Simulation summary

crystal  symmetry  case  theory  remark  result
amorphous InGaZnO4  -  O atom (bonded to 2 Ga and 1 Zn; 2.41 Å from the defect) at interstitial H (charge -1; as H on metal; nearest metals Ga at 1.8 Å, In at 2.0 Å, Zn at 2.3 Å, Ga at 2.9 Å and In at 3.2 Å)  HSE06 on r2SCAN geometries  such values missed their lab check; a learned potential made the glass; usually not the lowest form at this charge; includes a lasting rearrangement of the glass  ¹⁷O C_Q 6.12 MHz
Hf (hafnium)  P6₃/mmc  Co_{Hf}  optB86b-vdW on r2SCAN geometries  not checked against measurements  dissolution energy of Co, referenced to bulk Co 0.81 eV
dissociative ionization of gaseous ZrF₄(OH₂) into ZrF₃(OH₂) + F⁺ + 2 e⁻ by electron impact  -  -  B2GP-PLYP-D3(BJ)//ωB97X-D3(BJ)  not checked against measurements  thermochemical onset at 0 K 24.10 eV
SiH₄ adsorbate on Si(111) with a complete Si–CH₃ termination layer  -  adsorbed as the whole molecule, 0.87 per square nanometre  RPA@PBEsol//r2SCAN+rVV10  not checked against measurements  adsorbate binding energy E_b (more negative = stronger binding) -0.10 eV
the gas-phase dissociative ionization e⁻ + TiCl3(NEtMe) → TiCl3 + NEtMe⁺ (rearranged) + 2 e⁻  -  -  ωB97M-V//ωB97X-D3(BJ)  not checked against measurements  thermochemical onset at 0 K 8.09 eV
gas-phase dissociative ionization e⁻ + RhCp(NCMe) → Rh(NCMe) + Cp⁺ + 2 e⁻  -  NCMe: acetonitrile  B2GP-PLYP-D3(BJ)//ωB97X-D3(BJ)  not checked against measurements  thermochemical onset at 0 K 11.37 eV
In-Ga-Zn oxide (amorphous, 1:3:6 metal atomic ratio)  -  O atom (bonded to 1 In, 1 Ga and 2 Zn; 2.93 Å from the defect) at an O vacancy holding one H (charge +1; as H on metal; the missing O was bonded to 1 In, 2 Ga and 1 Zn; nearest metals Ga at 1.8 Å, Zn at 1.9 Å, In at 2.6 Å, Ga at 2.9 Å and Ga at 3.3 Å)  r2SCAN  such values missed their lab check; a learned potential made the glass; includes a lasting rearrangement of the glass  ¹⁷O C_Q 2.30 MHz; electric field gradient asymmetry parameter 0.47
N_O in amorphous In-Ga oxide (In:Ga = 3:1)  -  O site, originally CN = 4 with r(O–In) = 2.15, 2.16, 2.17, 2.21 Å  HSE06 (relaxed in HSE06)  a learned potential made the glass; not checked against measurements, and a related check on crystals missed; one site in one model  reaction energy for filling the oxygen vacancy with ½N₂ (charge state 0 → -1, Fermi level at the CBM, negative if favorable) -0.18 eV